First-principles data

crystal, space group, system, method, result
FeLiF₄, Cmmm, -0.8% uniaxial strain along [100], r2SCANh, magnetic moment per atom 0.00 μB/atom
CuNi, Pmma, -, r²SCAN, mass per unit volume 9.319 g/cm³; mean nearest-neighbour distance 2.461 Å; a 4.084 Å; b-axis length 2.466 Å; lattice parameter c 4.326 Å; average of the 12 shortest interatomic distances from the Ni site 2.487 Å
IrLiO₂, R3̄m, -, r²SCAN, formation enthalpy -1.19 eV per atom
ZnHg₂CdTe₄, Pm, -, Stillinger-Weber (force field), compression modulus 45 GPa